Simulation summary

a-HfO2 with an OH site density of 6.7 sites/nm², reaction O-H* + HfCpCl3 → O-HfCl3* + CpH (HfCpCl3 = trichloro(cyclopentadienyl)hafnium) at a full inhibitor layer of butanethiol (bound by BuSH + OH* → C4H9S* + H2O; 3.3 per nm²), 1.19 nm² supercell, gas pressure 10 Pa | transition-state theory on ωB97M-V//r2SCAN+rVV10 (remark: not checked against measurements; a surface atom is drawn up, over an unknown barrier; an unconfirmed saddle; one patch of a glass that a learned potential made; the separated products may be too high; with estimated vibrations) | log10 of the net rate per site in s⁻¹, ignoring competing reactions (150 °C): -17.3 | log10 of the net rate per site in s⁻¹, ignoring competing reactions (250 °C): -11.6 | log10 of the net rate per site in s⁻¹, ignoring competing reactions (350 °C): -9.5